{"formula": "monoclinic InGaZnO4", "sg": "No. 10", "case": "complex of a Sn-for-Ga substitution and a vacant Zn site (SnGa–VZn), Ga and Zn ordered in rows, charge 0, spin 1/2, about C1 symmetry, nucleus: O with 3 In at 2.20 to 2.22 Å, with the most spin", "xc": "r2SCAN on HSE06 geometries", "remark": "this charge is never the stable one; in a test radical the isotropic part was over 25% off the all-electron value", "isotropic ¹⁷O hyperfine coupling a [MHz]": -72.8, "axial ¹⁷O hyperfine coupling b (A∥ = a + 2b) [MHz]": -99.6}